Computed values

- BaCu₁₆Se₃₂Si₈Sr₇ [No. 23]: r2SCANh magnetic moment 0.00 μB per atom
- Al₁₉Ni₅Y₃ [No. 63]: r2SCAN magnetic moment 0.00 μB per atom
- B₂Co₃Y [No. 191]: r2SCAN magnetic moment 0.00 μB per atom
- BaCdOTe [No. 129]: HSE06+D3 magnetic moment 0.00 μB per atom
- La₃O₆Ti [No. 36]: HSE06 magnetic moment 0.10 μB per atom
- Al₈BeIn₈O₃₂Zn₇ [No. 42]: r2SCANh magnetic moment 0.00 μB per atom
- CoGeNb₄ [No. 124]: r2SCAN magnetic moment 0.00 μB per atom
- MoO₁₂Y₆ [No. 148]: r2SCAN magnetic moment 0.00 μB per atom
- Ag₂S₂SiTe [No. 44]: r2SCAN+rVV10 magnetic moment 0.00 μB per atom
- 2H-AlAuO₂: r2SCAN+U+rVV10 magnetic moment 0.00 μB per atom
- Ba₃GaZn₂ [No. 15]: PBEsol magnetic moment 0.00 μB per atom
- In₄PSb₃ [No. 25]: HSE06+D3 magnetic moment 0.00 μB per atom
- Pb₄S₅Sn [No. 166]: r2SCAN+rVV10 magnetic moment 0.00 μB per atom
- pyrochlore Ge₂Lu₂O₇ [No. 227]: r2SCAN+rVV10 magnetic moment 0.00 μB per atom
- CuAu-ordered CuInTe2 [P-4m2]: r2SCAN+rVV10 magnetic moment 0.00 μB per atom
- IrRu₃ [No. 225]: r2SCAN magnetic moment 1.27 μB per atom